| Compound | System | Functional | Remark | Heat of reaction at 298 K (ΔH) [eV] |
|---|---|---|---|---|
| reaction Mo(N(CH3)2)4(g) + 2 N2H4(g) → Mo(s) + 8 HCN(g) + 12 H2(g) | - | ωB97M(2) with measured sublimation enthalpies | the same calculation in ωB97M-V missed its lab check | 8.26 |
| reaction Ru(cymene)(chd)(g) + (CH3)3CNH2(g) → Ru(s) + C6H6(g) + 13/2 C2H4(g) + HCN(g) | chd: 1,3-cyclohexadiene, cymene: p-cymene | ωB97M-V with measured sublimation enthalpies | this method missed its lab check | 5.42 |